Computed values

Formula & Symmetry & Case & Functional & Remark & Overall reaction energy per atom removed [eV] \\
\hline
fluorinated alpha-Al2O3(0001), 15.3 F/nm² & - & reaction Al* + 3 F* + 2 SiBr4(g) → Al vacancy + AlFBr2(g) + 2 SiFBr3(g) at a top Al atom (originally bonded to 3 O and 3 F), 1.37 nm² cell & ωB97M-V//r²SCAN+rVV10 & r2SCAN+rVV10 missed its lab check on which materials etch & 4.03 \\
HfF4 surface with (100) orientation & - & reaction Hf* + 4 F* + 2 HCl(g) → Hf vacancy + HfF2Cl2(g) + 2 HF(g) at a top Hf atom (originally bonded to 6 F), 1.52 nm² cell & ωB97M-V//r²SCAN+rVV10 & r2SCAN+rVV10 missed its lab check on which materials etch & 4.05 \\
(100)-oriented β-ZrF4 surface & - & reaction Zr* + 4 F* + 2 NH3(g) → Zr vacancy + ZrF2(NH2)2(g) + 2 HF(g) at a top Zr atom (originally bonded to 6 F), 1.54 nm² cell & HSE06-D3(BJ)//r²SCAN+rVV10 & r2SCAN+rVV10 missed its lab check on which materials etch & 5.49 \\
AlF3/α-AlF3(01-12) with one AlF3 unit added & - & reaction Al* + 3 F* + 2 SiI4(g) → AlFI2(g) + 2 SiFI3(g) at the added Al atom (originally bonded to 5 F), 1.92 nm² cell & ωB97M-V//r²SCAN+rVV10 & r2SCAN+rVV10 missed its lab check on which materials etch & 2.82 \\
LaF3(0001) & - & reaction La* + 3 F* + C2H6(g) → La vacancy + LaF2(C2H5)(g) + HF(g) at a top La atom (originally bonded to 9 F), 1.33 nm² cell & rev-vdW-DF2//r²SCAN+rVV10 & r2SCAN+rVV10 missed its lab check on which materials etch & 8.07 \\
bulk solid ScF3 & Pm-3m & etch reaction ScF3(s) + 2 Hacac(g) → ScF(acac)2(g) + 2 HF(g) & HSE06-D3(BJ)//r²SCAN+rVV10 & only r2SCAN+rVV10 has a lab check's verdict & 2.46 \\
GaF3(01-12) surface at a six-coordinate site & - & reaction Ga* + 3 F* + CH4(g) → Ga vacancy + GaF2(CH3)(g) + HF(g) at a top Ga atom (originally bonded to 6 F), 2.01 nm² cell & ωB97M-V//r²SCAN+rVV10 & r2SCAN+rVV10 missed its lab check on which materials etch & 4.87 \\
bulk Mo & Im-3m & etch reaction Mo(s) + 6 CO(g) → Mo(CO)6(g) & rev-vdW-DF2//r²SCAN+rVV10 & only r2SCAN+rVV10 has a lab check's verdict & -5.07 \\
F-covered bixbyite In2O3(111) with 3.4 F atoms per nm² & - & reaction In* + 3 F* + 2 C2H6(g) → In vacancy + InF(C2H5)2(g) + 2 HF(g) at a top In atom (originally bonded to 3 O and 3 F), 1.78 nm² cell & ωB97M-V//r²SCAN+rVV10 & r2SCAN+rVV10 missed its lab check on which materials etch & 8.02 \\
amorphous HfF4 (a-HfF4) & - & reaction Hf* + 4 F* + 3 HI(g) → Hf vacancy + HfFI3(g) + 3 HF(g) at a top Hf atom (originally bonded to 6 F), 1.39 nm² cell & rev-vdW-DF2//r²SCAN+rVV10 & r2SCAN+rVV10 missed its lab check on which materials etch; one site of one small amorphous model & 3.31 \\
NiCl2 surface with (10-14) orientation & - & reaction Ni* + 2 Cl* + iPrOH(g) → Ni vacancy + NiCl(OiPr)(g) + HCl(g) at a top Ni atom (originally bonded to 5 Cl), 1.44 nm² cell & RPBE//r²SCAN+rVV10 & r2SCAN+rVV10 missed its lab check on which materials etch & 1.90 \\
fluorinated β-Ga2O3(010), with 11.6 F per nm² & - & reaction Ga* + 3 F* + PEt3(g) → Ga vacancy + GaF3(PEt3)(g) at a top Ga atom (originally bonded to 3 F and 2 O), 1.37 nm² cell & HSE06-D3(BJ)//r²SCAN+rVV10 & not checked against measurements; the surface is metastable, as it has a lower form & 2.42 \\
chlorinated monoclinic HfO2(-111), with 9.2 Cl per nm² & - & reaction Hf* + 4 Cl* + 2 Hhfac(g) → Hf vacancy + HfCl2(hfac)2(g) + 2 HCl(g) at a top Hf atom (originally bonded to 4 O and 3 Cl), 1.31 nm² cell & r²SCAN+rVV10 & this method missed its lab check on which materials etch; includes the strain of a crowded layer; may include a rearrangement of the surface & 0.66 \\
fluorinated rutile SnO2(110) (9.3 F/nm²) & - & reaction Sn* + 4 F* + CH3OH(g) → Sn vacancy + SnF3(OCH3)(g) + HF(g) at a top Sn atom (originally bonded to 5 O and 1 F), 1.29 nm² cell & HSE06-D3(BJ)//r²SCAN+rVV10 & r2SCAN+rVV10 missed its lab check on which materials etch; sensitive to the slab's thickness & 5.93 \\
CuCl2 surface with (001) orientation & - & reaction Cu* + 2 Cl* + 2 CH4(g) → Cu vacancy + Cu(CH3)2(g) + 2 HCl(g) at a top Cu atom (originally bonded to 4 Cl), 1.67 nm² cell & RPBE//r²SCAN+rVV10 & r2SCAN+rVV10 missed its lab check on which materials etch; a lower magnetic state may exist; its electronic state is in doubt & 4.19 \\
ZnF2 surface with (110) orientation & - & reaction Zn* + 2 F* + 2 Sn(acac)2(g) → Zn vacancy + Zn(acac)2(g) + 2 SnF(acac)(g) at a top Zn atom (originally bonded to 5 F), 1.65 nm² cell & HSE06-D3(BJ)//r²SCAN+rVV10 & r2SCAN+rVV10 missed its lab check on which materials etch & 2.03 \\
bulk solid CoCl2 & R-3m & etch reaction CoCl2(s) + Hhfac(g) → CoCl(hfac)(g) + HCl(g) & rev-vdW-DF2//r²SCAN+rVV10 & only r2SCAN+rVV10 has a lab check's verdict & 1.59 \\
amorphous AlOF (a-AlOF) & - & reaction Al* + 3 F* + 2 pyridine(g) → Al vacancy + AlF3(py)2(g) (py = pyridine) at a top Al atom (originally bonded to 4 F and 2 O), in a rebuilt form of the surface, 1.39 nm² cell & RPBE//r²SCAN+rVV10 & not checked against measurements; one site of one small amorphous model & 1.11 \\
SnF4 surface with (001) orientation & - & reaction Sn* + 4 F* + 3 Hacac(g) → Sn vacancy + SnF(acac)3(g) + 3 HF(g) at a top Sn atom (originally bonded to 6 F), 1.65 nm² cell & ωB97M-V//r²SCAN+rVV10 & r2SCAN+rVV10 missed its lab check on which materials etch & 3.85 \\
bulk solid ZnCl2 & Pna21 & etch reaction ZnCl2(s) + 2 CH3OH(g) → Zn(OCH3)2(g) + 2 HCl(g) & RPBE//r²SCAN+rVV10 & only r2SCAN+rVV10 has a lab check's verdict & 2.49 \\
InF3 surface with (01-12) orientation & - & reaction In* + 3 F* + 2 H(Me2amd)(g) → In vacancy + InF(Me2amd)2(g) + 2 HF(g) (Me2amd = N,N'-dimethylacetamidinate) at a top In atom (originally bonded to 6 F), 1.17 nm² cell & r²SCAN+rVV10 & this method missed its lab check on which materials etch & 4.24 \\
bulk solid LaCl3 & P63/m & etch reaction LaCl3(s) + 3 Hacac(g) → La(acac)3(g) + 3 HCl(g) & ωB97M-V//r²SCAN+rVV10 & only r2SCAN+rVV10 has a lab check's verdict & 2.67 \\
bulk solid CaF2 & Fm-3m & etch reaction CaF2(s) + 2 NH3(g) → CaF2(NH3)2(g) & ωB97M-V//r²SCAN+rVV10 & only r2SCAN+rVV10 has a lab check's verdict & 2.75 \\